First-principles data

Within BLYP, the (110) zinc-blende gallium mononitride surface (t$_{film}$ = 6.4 Å) is found to have an E$_{surf}$ of 1.49 J/m2.

Within rigid-ion Morse (force field), the (001) θ-aluminum(III) oxide surface (C2/m) (t$_{film}$ = 5.4 Å) is found to have an E$_{surf}$ of 1.91 J/m2. Experiment gives Al2O3 (phase not stated) a mean surface energy of 0.9 J/m².